Within GGA-PBEsol, CsIrSe2 (R-3m, #166) (remark: without LO-TO splitting) is found to have a highest phonon wavenumber at q = 0 (without LO–TO splitting) of 218 cm⁻¹.